bare Ir(111), band of the C-H stretch of CH bonded to two C and Ru (the lower in wavenumber of 2 such; one mode per cell) at the reacting site after the step Ru(EtCp)2 → C14H17Ru* + H* (Ru(EtCp)2 dissociates at a C-H bond of an ethyl's CH3), 1.0 nm² cell; DFT-PBEsol (remark: the product may have lower forms); d_avg of the bonds involved in the stretching mode: 1.097 Å
H-terminated Si(100)-(2×1) (one H per dimer atom), band of the antisymmetric C-H stretch of CH3 bonded to C (4 modes per cell) at the reacting site after the step Si-H* + Hf(MeCp)2Me(OMe) → Si-Hf(MeCp)2(OMe)* + CH4, 1.2 nm² cell; r2SCAN+rVV10 (remark: the product may have lower forms); d_avg of the bonds involved in the stretching mode: 1.093 Å; axial component of the bond's Cartesian interatomic force constant: 29.9 eV/Å²
OH-terminated α-cristobalite SiO2(101) with 4.9 single Si-OH groups per nm², band of the O-H stretch of OH bonded to Zr (the highest in wavenumber of 3 such; one mode per cell) at the reacting site before the step Zr-O-H* + HfCl4 → Zr-O-HfCl3* + HCl (earlier: ZrCl4 binds at O-H and loses Cl as HCl, then H2O replaces the grafted group's Cl with OH, releasing HCl (three times)), 1.6 nm² cell; r2SCAN+rVV10; d_avg of the bonds involved in the stretching mode: 0.955 Å; axial component of the bond's Cartesian interatomic force constant: 52.9 eV/Å²
pristine Mo(110), band of the antisymmetric C-H stretch of CH3 bonded to Si (2 modes per cell) at the reacting site before the step Cl* + SiMe3* → SiMe3Cl (earlier: SiMe3Cl dissociates at its bond to Cl), 1.1 nm² cell; rev-vdW-DF2; d_avg of the bonds involved in the stretching mode: 1.102 Å
Ru(0001) with 0.25 ML of O in hcp hollows, (2×2), band of the C-H stretch of CH3 bonded to three Ru (the higher in wavenumber of 2 such; one mode per cell) at the reacting site after the step AlMe3 → AlMe2* + Me*, 1.0 nm² cell; DFT-PBEsol (remark: the product may have lower forms); d_avg of the bonds involved in the stretching mode: 1.111 Å
β-Si3N4(0001) with surface densities of 6.0 nm⁻² for NH2 and 6.0 nm⁻² for NH, band of the O-C stretch of CH3 bonded to O (2 modes per cell) at the reacting site after the step N-H* + Si(nPr)(OMe)3 → N-Si(nPr)(OMe)2* + MeOH, 1.5 nm² cell; r2SCAN+rVV10 (remark: the product may have lower forms); d_avg of the bonds involved in the stretching mode: 1.422 Å; axial component of the bond's Cartesian interatomic force constant: 21.1 eV/Å²; weight of the assigned motion in the band: 74 %
hydroxylated m-HfO2(-111) surface (OH coverage: 2.3 nm⁻² terminal, 2.3 nm⁻² bridging), band of the symmetric Ru-C stretch of CH bonded to two C and Ru (one mode per cell) at the reacting site after the step O-H* + RuCp2 → O-Ru(C5H5)* + CpH, 1.3 nm² cell; r2SCAN+rVV10 (remark: the product may have lower forms); d_avg of the bonds involved in the stretching mode: 2.138 Å; axial component of the bond's Cartesian interatomic force constant: 7.3 eV/Å²; weight of the assigned motion in the band: 77 %
hydroxylated α-Al2O3(0001), with 15.3 bridging OH per nm², band of the Mo-O stretch of O bonded to Al and Mo (one mode per cell) at the reacting site after the step O-MoF5* + H2O → O-MoF4(OH)* + HF (earlier: MoF6 binds at O-H and loses F as HF), 1.4 nm² cell; rev-vdW-DF2 (remark: the product may have lower forms); d_avg of the bonds involved in the stretching mode: 1.763 Å
amorphous InGaZnO4 surface model (OH coverage = 6.9 nm⁻²), band of the Ga-O stretch of OH bonded to Ga (the lower in wavenumber of 2 such; one mode per cell) at the reacting site before the step O-H* + O-ZnEt* → (O)2Zn* + C2H6 (earlier: ZnEt2 binds at O-H and loses Et as C2H6), 1.2 nm² cell; rev-vdW-DF2 (remark: one small patch, and a learned potential made the glass); d_avg of the bonds involved in the stretching mode: 1.839 Å